DFT results

With r2SCAN, we obtain for interstitial H near the interface in model 2 of a-SiO2 on a-InGaZnO4 (distance to interface 2 = 5.1 Å, in a-InGaZnO4, CN(O) = 1 at q = +1, CN(Ga) = 1 at q = -1) (remark: one site in one model; one charge is only metastable; the same calculation in HSE06 missed its lab check) a +1/-1 trap level above the valence band edge of amorphous InGaZnO4 of 2.87 eV.
With TASK, we obtain for missing O atom with S added, near the boundary of amorphous Al2O3 on amorphous InGaZnO4 (d_int = 5.1 Å (in a-Al2O3, from interface #1)) (remark: one site in one model; includes a wider rearrangement of the stack; the same calculation in HSE06 missed its lab check) a +4/+2 trap level above the valence band edge of amorphous InGaZnO4 of 0.46 eV.